- wurtzite Al0.75Sc0.25N with Ca on 18.8% of the cation sites and compensating vacancies on 6.25% of the N sites, stress-free, one quasi-random Al27Sc12Ca9N45 cell: r2SCAN+rVV10 (remark: this method missed its lab check) basal-plane high-frequency permittivity ε∞,11, 3 ∥ c 5.15, high-frequency dielectric constant parallel to the c axis 5.63
- Gd-substituted GaN in the rocksalt structure (Gd cation-site fraction 8.33%), no applied stress, one SQS realization with cell contents Ga44Gd4N48: r2SCAN+rVV10 average volume per cation 19.85 Å^3
- a free-standing (100) film of 2 cation layers cut from rutile (P42/mnm) SnO2, bare: r2SCAN+rVV10 (remark: the same calculation in HSE06 missed its lab check; the k-mesh can miss a band edge) IE from the bulk valence band edge (two-face mean) 8.21 eV
- Si(100)-(2×1), with one H on each dimer atom, reaction BuSH → SBu* + H* (by S-H scission, opening one of the surface's Si-Si bonds; BuSH = butanethiol), 1.18 nm² cell: HSE06-D3(BJ)//r2SCAN+rVV10 (remark: not checked against measurements) E(adsorbed products) − E(separated reactants) -0.91 eV
- amorphous In-Ga oxide (In:Ga = 1:1), O atom (bonded to 2 In and 2 Ga; to 1 In and 2 Ga without the defect; 2.62 Å from the defect) at interstitial H (charge -1; as a hydroxyl; nearest metals In at 2.4 Å, Ga at 2.5 Å, In at 2.5 Å, In at 2.7 Å and Ga at 3.0 Å): DFT-r2SCAN (remark: such values missed their lab check; a learned potential made the glass; metals trap two of the electrons, and in HSE06 such forms are almost never as stable as charge +1; includes a lasting rearrangement of the glass) ¹⁷O C_Q 3.93 MHz, asymmetry parameter η of the electric field gradient tensor 0.89
- the reaction Ni(tmeda)Cl2* → NiCl2* + tmeda* on Ni/Si-terminated NiSi(111), tmeda: tetramethylethylenediamine: RPBE//rev-vdW-DF2 (remark: this method puts whole depositions too far uphill; may be bound too weakly, as this method favours another spin) reaction energy with each species adsorbed separately -1.09 eV
- Co substituting for Al at the (211) twin boundary in θ-CuAl2, 1.36 solutes per nm² of boundary: r2SCAN + Landauer transport (remark: this method missed its lab check on pure metals' clean boundaries; may include another fault beside the boundary; what a magnetic solute adds depends strongly on the functional; the functionals differ on the solute's moment; may not be converged) RA_doped − RA_clean 0.159 fΩ m², areal resistance 1.07 fΩ m², electron reflection coefficient R (mean) 50.5 %, specific Landauer conductance (per unit area) 0.4709 ×10¹⁵ S/m²
- hafnium atom replacing molybdenum next to a missing sulfur atom in a free-standing 2H-MoS2 monolayer: rev-vdW-DF2 (remark: not checked against measurements) pair binding energy (neutral pair from neutral constituents, energy released on pairing) 0.20 eV
- amorphous oxide with a metal composition of In:Ga:Zn = 4:1:1, Zn atom (neighbours O at 1.92, 2.07, 2.10 and 2.22 Å; H at 1.76 Å; nearest metal In at 2.78 Å; 1.64 Å from the defect) at an O vacancy holding one H (charge -1; as H on metal; the missing O was bonded to 3 In and 1 Zn; nearest metals Zn at 1.6 Å, In at 2.1 Å, In at 2.2 Å, In at 3.6 Å and In at 3.7 Å): DFT-r2SCAN (remark: not checked against measurements; a learned potential made the glass; it may ionize in a larger cell; metals trap two of the electrons, and in HSE06 such forms are almost never as stable as charge +1; includes a lasting rearrangement of the glass; without the cell's charged background, about 0.2 eV higher per unit of positive charge; with the core hole its sign may differ) initial-state Zn 1s binding energy relative to the average for zinc in the defect-free film 0.83 eV, Zn 1s binding energy shift in the initial-state approximation, relative to the same atom without the defect 0.31 eV
- zinc-blende AlP (space group F-43m), C on Al's site, charge +1: DFT-r2SCAN nearest-neighbor C–P distance (4 P atoms) 1.99 Å, C–P stretching force constant for the 4 nearest P neighbors 4.1 eV/Å²
- monoclinic hafnium oxide (space group P21/c), interstitial cobalt, charge +3, spin 1, about Ci symmetry, nucleus: Hf with 7 O at 2.03 to 2.24 Å, 3.0 Å from the atom with the most spin, mean of 2 alike: DD-PBE0 on HSE06 geometries (remark: hardly checked against measurements for such a metal; the isotropic part lacks core polarization) isotropic component of the ¹⁷⁷Hf hyperfine tensor 7.08 MHz, b(¹⁷⁷Hf) in A∥ = a + 2b 0.61 MHz
- clean (001) face of TiSi2 in the C54 structure, Cl atom (bonded to Si) of intact adsorbed SiHCl3, surface concentration Γ = 0.64 nm⁻²: r2SCAN ΔSCF on r2SCAN+rVV10 geometries (remark: its lab check passed, but had no case like this; the thin slab distorts; the surface is metastable, as it has a lower form; at best metastable, as a reacted form is lower; a charge-transfer final state, so the main line may lie higher) Cl 2p3/2 core-level binding energy relative to EF (calibrated against one experimental peak) 201.21 eV
- (11-20)-oriented 180° domain wall in Al0.750Y0.250N with the wurtzite structure, armchair inversion domain boundary, single random configuration of 240 sites: r2SCAN on r2SCAN+rVV10 geometries (remark: not checked against measurements) wall energy 227 mJ/m²
- HF adsorbed on α-cristobalite SiO2(101) with 4.9 Cl per nm², coverage 0.61 per nm², intact: r2SCAN+rVV10 net Bader charge of the adsorbate -0.03 e, adsorption-induced vacuum level shift 0.10 eV
- dissociation of SeI4 into SeI3 and I in the gas phase: ωB97M-V//ωB97X-D3(BJ) (remark: not checked against measurements) D_0 0.43 eV
- hydrolysis of the Ge–H bond in the germanium cluster model GeH(GeH3)F–H in aqueous solution, in pure water, 3 extra waters treated explicitly, direct reaction without adduct formation, not the most favorable pathway found: LC-ωPBE-D3(BJ)/SMD//B3LYP-D4 (remark: this method missed its lab check; ωB97M-V's barriers for Ge and SiGe are far above those from measured etch rates) ΔG‡ at 25 °C (maximum rise in G from the reactants or any prior minimum) 144.9 kJ mol⁻¹